DFT results

Q: What does DFT (PBEsol) give for tetragonal CrIr2Rh in I-4m2?
A: The density of electronic states g(E) within roughly 0.4 eV on either side of the Fermi level is 0.962 states/eV per atom, the near-EF spin polarization is 18.57 % and the largest atomic spin magnetic moment is 1.389 Bohr magnetons.

Q: What does HSE06 hybrid DFT give for the (110) surface of BeCdSe2 in Pmc21 (13.5 Å film)?
A: The computed energy band gap is 2.8 eV.

Q: What does r2SCAN+SOC give for NbVMoSi in Ama2?
A: The ΔEf is -0.4 eV/atom.

Q: What does HSE06 hybrid DFT give for a (11-20)-cut slab of ordered Hf0.5Ti0.5Ni (approximately 8 Å thick, indexed in the ordered unit cell, with Pd on the outermost Ni sites)?
A: The computed energy band gap is 0.0 eV.

Task: estimate the DFT (PBEsol) result for a neutral La vacancy in La2Zn4SnGe3 in P-4m2 (30-atom cell).
Answer: density of electronic states g(E) within roughly 0.4 eV on either side of the Fermi level 0.274 states/eV per atom

Task: estimate the PBEsol+DMFT result for a neutral Co vacancy in FeRh2Co in I-4m2 (32-atom cell).
Answer: largest screened d-shell local moment in the paramagnetic phase 2.200 Bohr magnetons and highest instantaneous on-site magnetic moment of the d electrons 2.606 Bohr magnetons

Q: What does r2SCAN meta-GGA give for the (1 1 0) tetragonal SrCa2Ga surface in P4/mmm (thickness t = 5.3 Å)?
A: The γ_surf is 0.5 J/m2.

Q: What does vdW-DF2 give for a Zr(Nb) center (site 3 of 3) in monoclinic Nb5Ru6Pt in C2/m (1 of 10 replaced)?
A: The substitution energy E_sub is -0.7 eV.